Computed values

[hybrid DFT (HSE06)] trigonal MoWMgN4H2 (space group P3m1, No. 156): calculated bandgap = 1.41 eV
[DFT (r2SCAN)] tetragonal Al4Au3Os2Co (space group P4/nmm, No. 129): calculated bandgap = 0.00 eV
[DD-RSH-CAM with spin-orbit coupling] monoclinic W2V2O11 (space group C2/m, No. 12): calculated bandgap = 3.27 eV
[DD-r²SCANH with spin-orbit coupling] monoclinic Cs5As3O10 (space group C2/c, No. 15): calculated bandgap = 7.59 eV
[HSEsol] triclinic Pd6LiCs11I12Cl24 (space group P1, No. 1): calculated bandgap = 1.77 eV
[hybrid DFT (HSE06)] trigonal Re2Zn2PbTeO14 (space group P-31c, No. 163): calculated bandgap = 3.36 eV
[r²SCAN0] triclinic Pt6ZnMgSr4F36 (space group P-1, No. 2): calculated bandgap = 5.76 eV
[r²SCAN+rVV10] rhombohedral MgSrS2 (space group R-3m, No. 166): calculated bandgap = 3.00 eV
[hybrid DFT (HSE06)] MgNiGa2 (space group Cmcm): calculated bandgap = 0.00 eV
[hybrid DFT (HSE06)] CsLiO (space group Cmce): calculated bandgap = 3.80 eV
[hybrid DFT (HSE06)] monoclinic Ge3W2MoO12 (space group C2/m, No. 12): calculated bandgap = 0.91 eV
[hybrid DFT (HSE06)] UO2(SO4) (space group P-1): calculated bandgap = 4.27 eV
[hybrid DFT (HSE06)] rhombohedral WS2: calculated bandgap = 1.63 eV; vs observed: optical gap = 2.07 eV (3R)
[an optimally tuned hybrid with spin-orbit coupling] monoclinic Al7Sb2Te8 (space group C2, No. 5): calculated bandgap = 2.77 eV
[hybrid DFT (HSE06)] monoclinic GaCuLaSrO5 (space group Cm, No. 8): calculated bandgap = 3.00 eV
[hybrid DFT (HSE06)] Bi2O3 (space group P2/c): calculated bandgap = 3.23 eV; vs observed: Bi2O3 (α, monoclinic, P21/c): band gap = 2.85 eV